Task: estimate the Boltzmann transport with scattering in proportion to the density of states (r2SCAN's bands fitted to HSE06's, with spin-orbit coupling) result for Y2O2(O2) [C2/m].
Answer: Seebeck coefficient with 10²¹ electrons per cm³ at 600 K, with scattering in proportion to the density of states -91 μV/K and Seebeck coefficient with 10²¹ holes per cm³ at 600 K, with scattering in proportion to the density of states 172 μV/K

Q: What does Boltzmann transport with scattering in proportion to the density of states (r2SCAN's bands fitted to HSE06's, with spin-orbit coupling) give for ordered BeGe$_{0.5}$Si$_{0.5}$P$_2$ [I-4] (temperature: 600, bands: hse06, doping: 21)?
A: The Seebeck coefficient with 10²¹ electrons per cm³ at 600 K, with scattering in proportion to the density of states is -37 μV/K and the Seebeck coefficient with 10²¹ holes per cm³ at 600 K, with scattering in proportion to the density of states is 53 μV/K.

Task: estimate the Boltzmann transport with scattering in proportion to the density of states (r2SCAN's bands fitted to HSE06's, with spin-orbit coupling) result for Cs$_4$Ti$_3$S$_{14}$ [C2/c].
Answer: Seebeck coefficient with 10²¹ electrons per cm³ at 600 K, with scattering in proportion to the density of states -102 μV/K and Seebeck coefficient with 10²¹ holes per cm³ at 600 K, with scattering in proportion to the density of states 34 μV/K